DFT results

## La2MnCrO6 (P21/c)
r2SCAN+U results
electrons per atom (filled shells, Cr 3d): 4.1
band centre from the valence band top (filled shells, Cr 3d): -2.72 eV
electrons per atom (filled shells, O 2p): 4.9
band centre from the valence band top (filled shells, O 2p): -3.65 eV